PBEsol run on c-zirconium(IV) nitride (I-43d, #220), magnesium incorporated on the zirconium sublattice (Mg_Zr), sublattice concentration 1/12 finished: calculated largest eigenvalue gap in the neighborhood of the Fermi level = 0.961 eV, calculated energy gap between occupied and unoccupied states = 0.000 eV; vs experiment: undoped Zr3N4 (cubic (c-Zr3N4), I-43d): band gap 1.6 eV
r²SCAN run on Ge8 Mo2 Ru1 Ta1 (Pm, #6), neutral germanium vacancy (V_Ge) (site 4 of 8), 24-atom supercell, referenced to the pure elements finished: formation energy = 2.7 eV